Computed values

crystal	space group	functional	lattice parameter a [Å]	b-axis lattice constant [Å]	c-axis lattice parameter [Å]	calculated density [g/cm3]	mean nearest-neighbour distance [Å]	average distance from Si to its 12 nearest neighbors [Å]
TiVSi2	Pmm2, #25	PBEsol	2.795	4.039	4.840	4.710	2.572	2.690